DFT results

[r2SCAN and HSE06] AgPdF6 (Cc): elastic stiffness constant C46 = -5.7 GPa
[r2SCAN+U] elpasolite CrKCs2F6: average on-site IFC (Cs) = 35 N/m, average on-site IFC (K) = 61 N/m, average on-site IFC (Cr) = 454 N/m, average on-site IFC (F) = 100 N/m
[r2SCAN] trigonal Nb2ZrBa3O9 (P-3m1, trigonal): average Ba vibrational frequency ωav = 102 cm⁻¹, average Zr vibrational frequency ωav = 229 cm⁻¹, average Nb vibrational frequency ωav = 241 cm⁻¹, average O vibrational frequency ωav = 379 cm⁻¹
[r2SCAN] D019 Ni3Zr: vibrational contribution to the free energy at 50 K = 35 meV/atom, vibrational contribution to the free energy at 100 K = 33 meV/atom, vibrational contribution to the free energy at 200 K = 18 meV/atom, vibrational contribution to the free energy at 298 K = -7 meV/atom, vibrational contribution to the free energy at 600 K = -127 meV/atom, vibrational contribution to the free energy at 1000 K = -345 meV/atom